DFT results

* a 3-atom Ni cluster on Si(111), with one H on each top Si atom, lowest form found, including any reaction with the surface: PBEsol (remark: the same calculation in r2SCAN+rVV10 missed its lab check; an atom lies within the surface; includes the cost of raising sunken adatoms to the surface; it reacts with the surface, and a lower structure may well be missing) island binding energy per atom with respect to well-separated adatoms (> 0 if bound) -0.01 eV
* ruthenium cluster (n = 5) on a bare TiN(111) substrate with an titanium-terminated surface, minimum-energy configuration found, non-reacted with the surface: RPBE (remark: the same calculation in r2SCAN+rVV10 missed its lab check; a much lower form may have been missed; a larger cell may hold a lower, longer shape; the program warned about an electronic state; the slab's magnetism may be an artefact) island binding energy per atom with respect to well-separated adatoms (> 0 if bound) -0.12 eV, binding energy of one atom to the rest of the adsorbed cluster, relative to an isolated adatom (positive if bound) -0.43 eV
* supported Mo4 cluster on SiO₂(101) in the α-cristobalite phase (NH₂ density 4.9 nm⁻²), minimum-energy configuration found, non-reacted with the surface: rev-vdW-DF2 (remark: the same calculation in r2SCAN+rVV10 missed its lab check; the surface is metastable, as it has a lower form) island binding energy per atom with respect to well-separated adatoms (> 0 if bound) 3.03 eV, excess energy per atom relative to the bulk metal 3.23 eV, energy released per atom on forming the adsorbed cluster from free gas-phase atoms (positive if exothermic) 3.53 eV, energy required to break up into separate 2- and 2-atom clusters on the surface 2.73 eV